Ga₂PdY (Cmmm, #65) by PET-OMAD-S (machine-learned potential) -> bulk modulus 93 GPa
AgCuSc2S4 (I-4) by DFT-PBEsol -> bulk modulus 72 GPa